Simulation summary

Formula & Symmetry & Case & Method & Remark & Result \\
\hline
AuNaS3 & C2/c & - & r2SCAN meta-GGA & - & m_h* (harmonic average over directions) 1.116 mₑ \\
ScHfRh2 & Fm-3m & - & mBEEF & - & volume 17 A^3/atom \\
B3As2Sb & Imm2 & +1.5% uniaxial strain along [010] & r2SCAN meta-GGA & - & calculated E_gap 0.9 eV \\
GaAuS2 & I-42d & - & HSEsol & - & CBM effective mass 0.12 mₑ \\
Sc2ZrGa & Pmmm & - & HSE06 hybrid DFT & - & density of states within about 0.2 eV of the Fermi energy 0.869 states/eV per atom; average v_F 2.400 10⁵ m/s \\
full-Heusler TaFe2Al & Fm-3m & at 8 GPa & EAM (force field) & - & volume 13 A^3/atom \\
GaZr2C & R-3m & - & HISS & - & density of states within about 0.2 eV of the Fermi energy 0.254 states/eV per atom; average v_F 6.758 10⁵ m/s \\
RhYH6 & R-3m & - & PET-OMAD-S (machine-learned potential) & - & arithmetic mean of the Voigt and Reuss shear moduli 66.68 GPa; modulus of elasticity (Hill average) 160.2 GPa; single-crystal elastic constant C11 229.4 GPa; single-crystal elastic constant C12 47.06 GPa; single-crystal elastic constant C13 26.54 GPa; single-crystal elastic constant C33 161.9 GPa \\
VHfTi2Ge2 & P-4m2 & - & PET-MAD-S 1.6 (machine-learned potential) & - & formation enthalpy -0.5 eV per atom \\
Li3RbCsBr5 & Cm & - & WC & - & CBM effective mass 0.35 mₑ \\
CaMgLuWO6 & Cm & - & r2SCAN meta-GGA & - & lowest optical phonon frequency at Γ (imaginary shown as negative) 125.2 cm-1 \\
ZnBa2O3 & Pnma & - & HSE06 hybrid DFT & without LO-TO splitting & highest-frequency Γ mode without LO–TO splitting 500 cm-1 \\